First-principles data

Formula  Symmetry  Method  Result
tetragonal BaSeS2 (100) surface  P-42_1m  r2SCAN+rVV10  surface energy per unit area 0.58 J/m^2
monoclinic NaAg2Fe5S9  P2_1  HSE  calculated VBM–CBM gap 1.27 eV